{"compound": "fcc Pt", "method": "PW91", "remark": "doubtful", "D(E) averaged from about 0.4 eV below to about 0.4 eV above EF [states/eV per atom]": 1.515}
{"compound": "Zr₃Ti₃NiAl₂", "space_group": "Amm2, No. 38", "method": "DFT (PBEsol)", "D(E) averaged from about 0.4 eV below to about 0.4 eV above EF [states/eV per atom]": 1.095}